First-principles data

Calculations on Li2CdSiTe3Se (Cm) with HSE06+D3 yield a calculated energy band gap of 2.2 eV.
Calculations on TiSnO4 (Cmmm, #65) with HSE06 yield a calculated lowest direct bandgap of 3.47 eV, a calculated E_gap with SO coupling of 3.47 eV, a mass per unit volume of 5.72 g/cm³ and an energy relative to competing phases of 34 meV/atom.